DFT results

r2SCAN run on CoPt [P4/nmm, No. 129] finished: mean net atomic charge of Co from Bader analysis = 0.31 e, mean net atomic charge of Pt from Bader analysis = -0.31 e